First-principles data

Ba2Au4Sn3Sb [P-4m2], Sb-121 Mossbauer data by r2SCAN meta-GGA => δIS (Sb, rel. to InSb) -1.68 mm/s, nuclear quadrupole coupling constant of antimony 6.60 mm/s, principal EFG component Vzz at the Sb site -15.1 ×10²¹ V/m², ηQ(Sb) 0.00
Li5SbS4Cl2 [Amm2], 121Sb Mössbauer spectrum by r2SCAN meta-GGA => δIS (Sb, rel. to InSb) 2.58 mm/s, nuclear quadrupole coupling constant of antimony 0.29 mm/s, principal EFG component Vzz at the Sb site -0.67 ×10²¹ V/m², ηQ(Sb) 0.94
Y6Ge2SbSe3 [C2/m], 121Sb Mössbauer spectrum by r2SCAN+rVV10 => δIS (Sb, rel. to InSb) 1.60 mm/s, nuclear quadrupole coupling constant of antimony -0.92 mm/s, principal EFG component Vzz at the Sb site 2.09 ×10²¹ V/m², ηQ(Sb) 0.31
CsTiSbO4 [P21/m], Sb-121 Mossbauer data by r2SCAN+rVV10 => δIS (Sb, rel. to InSb) -2.03 mm/s, nuclear quadrupole coupling constant of antimony 14.41 mm/s, principal EFG component Vzz at the Sb site -32.9 ×10²¹ V/m², ηQ(Sb) 0.10
Cs2MgZnSb2 [Ibam], Sb-121 Mossbauer data by r2SCAN+rVV10 => δIS (Sb, rel. to InSb) 0.94 mm/s, nuclear quadrupole coupling constant of antimony 3.07 mm/s, principal EFG component Vzz at the Sb site -7.01 ×10²¹ V/m², ηQ(Sb) 0.29
Pd2SbTe3 [P-3m1], Sb-121 Mossbauer data by r2SCAN meta-GGA => δIS (Sb, rel. to InSb) -2.93 mm/s, nuclear quadrupole coupling constant of antimony -5.96 mm/s, principal EFG component Vzz at the Sb site 13.6 ×10²¹ V/m², ηQ(Sb) 0.00
AmSbO4 [P21/c], Sb-121 Mossbauer data by r2SCAN meta-GGA => δIS (Sb, rel. to InSb) 7.82 mm/s, nuclear quadrupole coupling constant of antimony -2.51 mm/s, principal EFG component Vzz at the Sb site 5.72 ×10²¹ V/m², ηQ(Sb) 0.17
Au2Bi2Sb [R-3m], Sb-121 Mossbauer data by r2SCAN+rVV10 => δIS (Sb, rel. to InSb) -1.71 mm/s, nuclear quadrupole coupling constant of antimony -1.25 mm/s, principal EFG component Vzz at the Sb site 2.86 ×10²¹ V/m², ηQ(Sb) 0.00
Ag3SbS4 [I-42m], Sb-121 Mossbauer data by r2SCAN meta-GGA => δIS (Sb, rel. to InSb) 1.33 mm/s, nuclear quadrupole coupling constant of antimony -0.14 mm/s, principal EFG component Vzz at the Sb site 0.32 ×10²¹ V/m², ηQ(Sb) 0.00
MnSbSe2 [P21/m], Sb-121 Mossbauer data by r2SCAN+rVV10 => δIS (Sb, rel. to InSb) -3.75 mm/s, nuclear quadrupole coupling constant of antimony -11.40 mm/s, principal EFG component Vzz at the Sb site 26.0 ×10²¹ V/m², ηQ(Sb) 0.30
Li2SrPbSb2 [P-3m1], 121Sb Mössbauer spectrum by r2SCAN+rVV10 => δIS (Sb, rel. to InSb) 0.67 mm/s, nuclear quadrupole coupling constant of antimony -0.96 mm/s, principal EFG component Vzz at the Sb site 2.18 ×10²¹ V/m², ηQ(Sb) 0.00
Rb2PtSb2 [Cmcm], Sb-121 Mossbauer data by r2SCAN+rVV10 => δIS (Sb, rel. to InSb) 0.03 mm/s, nuclear quadrupole coupling constant of antimony -9.90 mm/s, principal EFG component Vzz at the Sb site 22.6 ×10²¹ V/m², ηQ(Sb) 0.21
Sr4Bi2Sb [I-42d], Sb-121 Mossbauer data by r2SCAN+rVV10 => δIS (Sb, rel. to InSb) 1.04 mm/s, nuclear quadrupole coupling constant of antimony -2.20 mm/s, principal EFG component Vzz at the Sb site 5.02 ×10²¹ V/m², ηQ(Sb) 0.00
Tl3PaSb3S8 [R-3m], Sb-121 Mossbauer data by r2SCAN+rVV10 => δIS (Sb, rel. to InSb) -8.56 mm/s, nuclear quadrupole coupling constant of antimony -1.50 mm/s, principal EFG component Vzz at the Sb site 3.43 ×10²¹ V/m², ηQ(Sb) 0.86
CuSbO3F [P-1], Sb-121 Mossbauer data by r2SCAN meta-GGA => δIS (Sb, rel. to InSb) 7.22 mm/s, nuclear quadrupole coupling constant of antimony 8.28 mm/s, principal EFG component Vzz at the Sb site -18.9 ×10²¹ V/m², ηQ(Sb) 0.25
ullmannite-type NiSbSe, Sb-121 Mossbauer data by r2SCAN meta-GGA => δIS (Sb, rel. to InSb) -2.34 mm/s, nuclear quadrupole coupling constant of antimony -13.18 mm/s, principal EFG component Vzz at the Sb site 30.1 ×10²¹ V/m², ηQ(Sb) 0.00